Calculated properties

With r²SCAN, we obtain for MgBe$_2$Se$_3$ (Cc) a phonon free energy at 50 K of 50 meV atom⁻¹, a phonon free energy at 100 K of 47 meV atom⁻¹, a phonon free energy at 200 K of 34 meV atom⁻¹, a phonon free energy at 298 K of 12 meV atom⁻¹, a phonon free energy at 600 K of -94 meV atom⁻¹ and a phonon free energy at 1000 K of -293 meV atom⁻¹.

With r2SCAN+rVV10, we obtain for C$_6$H$_7$NS (Pc) a phonon free energy at 50 K of 218 meV atom⁻¹, a phonon free energy at 100 K of 217 meV atom⁻¹, a phonon free energy at 200 K of 212 meV atom⁻¹, a phonon free energy at 298 K of 204 meV atom⁻¹, a phonon free energy at 600 K of 162 meV atom⁻¹ and a phonon free energy at 1000 K of 71 meV atom⁻¹.

Calculations on Na2BaTiO4 (I-42m) with r²SCAN yield a phonon free energy at 50 K of 56 meV atom⁻¹, a phonon free energy at 100 K of 54 meV atom⁻¹, a phonon free energy at 200 K of 41 meV atom⁻¹, a phonon free energy at 298 K of 19 meV atom⁻¹, a phonon free energy at 600 K of -84 meV atom⁻¹ and a phonon free energy at 1000 K of -277 meV atom⁻¹.

With r²SCAN, we obtain for CsSr(N$_3$)$_3$ (C2/c) a phonon free energy at 50 K of 98 meV atom⁻¹, a phonon free energy at 100 K of 95 meV atom⁻¹, a phonon free energy at 200 K of 80 meV atom⁻¹, a phonon free energy at 298 K of 57 meV atom⁻¹, a phonon free energy at 600 K of -44 meV atom⁻¹ and a phonon free energy at 1000 K of -229 meV atom⁻¹.

With r²SCAN, we obtain for AgCuS (Pnma) a phonon free energy at 50 K of 26 meV atom⁻¹, a phonon free energy at 100 K of 18 meV atom⁻¹, a phonon free energy at 200 K of -9 meV atom⁻¹, a phonon free energy at 298 K of -47 meV atom⁻¹, a phonon free energy at 600 K of -207 meV atom⁻¹ and a phonon free energy at 1000 K of -479 meV atom⁻¹.

Calculations on CaGa (Cmcm) with r²SCAN yield a phonon free energy at 50 K of 24 meV atom⁻¹, a phonon free energy at 100 K of 20 meV atom⁻¹, a phonon free energy at 200 K of -3 meV atom⁻¹, a phonon free energy at 298 K of -37 meV atom⁻¹, a phonon free energy at 600 K of -186 meV atom⁻¹ and a phonon free energy at 1000 K of -443 meV atom⁻¹.

With r2SCAN+rVV10, we obtain for HgZnSe2 (Cm) a phonon free energy at 50 K of 21 meV atom⁻¹, a phonon free energy at 100 K of 14 meV atom⁻¹, a phonon free energy at 200 K of -15 meV atom⁻¹, a phonon free energy at 298 K of -55 meV atom⁻¹, a phonon free energy at 600 K of -222 meV atom⁻¹ and a phonon free energy at 1000 K of -503 meV atom⁻¹.

With r²SCAN, we obtain for barium hexahydroxostannate (BaSn(OH)$_6$) (P2$_1$/c) a phonon free energy at 50 K of 167 meV atom⁻¹, a phonon free energy at 100 K of 166 meV atom⁻¹, a phonon free energy at 200 K of 158 meV atom⁻¹, a phonon free energy at 298 K of 144 meV atom⁻¹, a phonon free energy at 600 K of 75 meV atom⁻¹ and a phonon free energy at 1000 K of -62 meV atom⁻¹.